β-Si₃N₄(0001) at surface densities of 6.0 F nm⁻² and 6.0 NH nm⁻², etch step (*N)2SiF2 + HF(g) + HF(g) → (*N)SiF3 + *NH + HF(g) (HF breaking the Si-N back bond, with a second HF as the proton's relay; once the site has reacted with 1 HF; the site also has a dative bond to *NH2), 1.50 nm² cell by HSE06-D3(BJ)//r2SCAN+rVV10 with a ωB97M-V cluster correction (remark: not checked against measurements; other bonds change too) → relative energy of the separated products (separated reactants = 0) -1.49 eV, ΔE (separated reactants → adsorbed products) -1.82 eV, energy required to desorb the volatile reaction product 0.32 eV
glassy Hf₂Si₂O₅N₂, reaction Hf-O + H2 → Hf-H + H-O of one molecule with one Hf-O bond, at one 1.96 Å bond picked for a low transition state, with the attacked Hf bonded to 4 O and 2 N, and the leaving O to 1 Si and 1 Hf at an angle of 131° to the bond by rev-vdW-DF2 on r2SCAN+rVV10 geometries (remark: the same calculation in r2SCAN+rVV10 missed its lab check on reaction energies; a learned potential made the glass; other bonds change too; the search is unsure in glasses with a metal; the attacked bond doesn't fully break) → reaction energy relative to the gas-phase molecule and the pristine glass (negative = exothermic) 0.88 eV
Si₀.₅Ge₀.₅(100)-(2×1) with one F per dimer atom, etch step F(g) → F (on its neighbour Si), with none of the surface's bonds parted (the first reaction of F• near the Ge-Si back bond of (*Ge)(*Si)GeF2; once the site has reacted with 1 F2), near the site: one Si atom starts bonded to Si at 2.34, Si at 2.36, Si at 2.38, Ge at 2.40 Å, 1.22 nm² cell by RPBE//r2SCAN+rVV10 (remark: not checked against measurements; its electronic state is in doubt; one random arrangement of the alloy) → reaction energy referenced to the separated reactants -2.92 eV
the reaction cyclo[C(CH3)(SiH2)CHCHCHCH]* → cyclo[C(CH3)(SiH)CHCHCHCH]* + H* on Sc/Si-terminated ScSi(010) (axes c < a < b) by r2SCAN+rVV10//rev-vdW-DF2 (remark: not checked against measurements) → reaction energy for separately adsorbed reactants and products -0.09 eV
surface-chlorinated monoclinic HfO₂(1̄11) (Cl coverage: 9.2 atoms/nm²), ligand transfer Cl* + Si(CH3)3(NMe2) → NMe2* + SiCl(CH3)3, which hands NMe2 to a top Hf atom (originally bonded to 4 O and 3 Cl), 1.31 nm² cell by r2SCAN+rVV10 (remark: not checked against measurements; a far lower form of the product probably exists; includes the strain of a crowded layer) → ΔE_rxn (separated reactants → adsorbed products, before desorption) 1.02 eV
Ge(111), with one H on each top Ge atom, etch step (*Ge)Ge(OH)3 + H(g) → *Ge• + GeH(OH)3(g) (H• breaking the last Ge-Ge back bond), 1.25 nm² cell by HSE06-D3(BJ)//r2SCAN+rVV10 (remark: not checked against measurements) → ΔEr from isolated reactants to desorbed products -0.67 eV, ΔE_rxn (separated reactants → adsorbed products, before desorption) -1.08 eV, desorption energy of the gaseous reaction product 0.41 eV
the reaction Co(tmeda)(CH3)Cl* + H* → Co(tmeda)Cl* + CH4* on Al/Co-terminated CoAl(110), tmeda: tetramethylethylenediamine by rev-vdW-DF2 (remark: this method puts whole depositions too far uphill) → reaction energy for separately adsorbed reactants and products -0.31 eV
elementary step *WCl₅ + *Si(CH₃)₃ → *WCl₄ + *SiCl(CH₃)₃ on the W(110) surface by RPBE//rev-vdW-DF2 (remark: this method puts whole depositions too far uphill) → reaction energy for separately adsorbed reactants and products 0.20 eV
reaction Hf(CpH)Cl2* → HfCl2* + CpH* on Hf/N-terminated HfN(100) by rev-vdW-DF2 (remark: this method puts whole depositions too far uphill) → reaction energy for separately adsorbed reactants and products 0.56 eV
reaction Ru(Cp)* → Ru(cyclo[CCHCHCHCH])* + H* on Al/Ru-terminated RuAl(110) by optB88-vdW//rev-vdW-DF2 (remark: this method puts whole depositions too far uphill; an adsorbate's ring lies on the surface, and has nearly left its metal) → reaction energy for separately adsorbed reactants and products 0.07 eV
otherwise hydrogen-covered silicon (001)-(2×1) surface with SB steps in the nonrebonded configuration, reaction SbH3(g) → SbH2* + H* (dissociative adsorption) at two neighbouring atoms of a step's edge (bare Si and bare Si), 4.73 nm² cell by r2SCAN+rVV10 (remark: not checked against measurements) → energy of reaction, from isolated reactants to product -2.71 eV
glassy SrTiO₃, reaction Sr-O + NH3 → Sr-NH2 + H-O of one molecule with one Sr-O bond, mean over 3 typical bonds by r2SCAN+rVV10 (remark: this method missed its lab check on reaction energies; a learned potential made the glass; the search is unsure in glasses with a metal; at some sites the attacked bond doesn't fully break) → reaction energy relative to the gas-phase molecule and the pristine glass (negative = exothermic) 1.20 eV
CoSi₂(110), Co/Si-terminated: cyclo[C(CH₂CH₃)(SiH)CHCHCHCH]* → cyclo[C(CH₂CH₃)(Si)CHCHCHCH]* + H* by rev-vdW-DF2 (remark: not checked against measurements) → reaction energy for separately adsorbed reactants and products -0.07 eV
glassy GeSe, reaction Ge-Ge + CH3OH → Ge-OCH3 + H-Ge of one molecule with one Ge-Ge bond, at one 2.6 Å bond picked as typical, with the attacked Ge bonded to 3 Se and 1 Ge, and the leaving Ge to 2 Se and 1 Ge at angles of 94° and 103° to the bond by rev-vdW-DF2 on r2SCAN+rVV10 geometries (remark: the same calculation in r2SCAN+rVV10 missed its lab check on reaction energies; a learned potential made the glass; the attacked bond doesn't fully break) → reaction energy relative to the gas-phase molecule and the pristine glass (negative = exothermic) 0.99 eV
reaction Ti(N(CH3)2)3(Cp)* → Ti(CH3NCH2)(N(CH3)2)2(Cp)* + H* on Si-terminated C49-TiSi2(021) (axes a < c < b) by r2SCAN+rVV10//rev-vdW-DF2 (remark: this method puts whole depositions too far uphill) → reaction energy for separately adsorbed reactants and products -0.43 eV
SiH₃CH₃(ads) → CH₃(ads) + SiH₃(ads) on NiSi(010) (Ni–Si termination, axis order b < a < c) by rev-vdW-DF2 (remark: not checked against measurements; a pose with a barely broken bond is lower) → reaction energy for separately adsorbed reactants and products -0.47 eV